PBEsol predicts that BaHBrCl (space group No. 6) (remark: doubtful) has a mean electron effective mass of 0.58 m_e.